formula & functional & density [g/cm³] & cohesive energy [eV/atom] & experiment \\
\hline
kesterite Ag2FeSnS4 & r2SCAN & 4.69 & 3.58 & Ag2FeSnS4 (hocartite, tetragonal, I-42m): density = 4.77 g/cm³ \\